First-principles data

crystal, system, functional, EA [eV]
As₂Se₃, "two-dimensional crystal, +2.4% in-plane uniaxial strain perpendicular to the shortest lattice vector, other dimensions fixed", r²SCAN, 4.56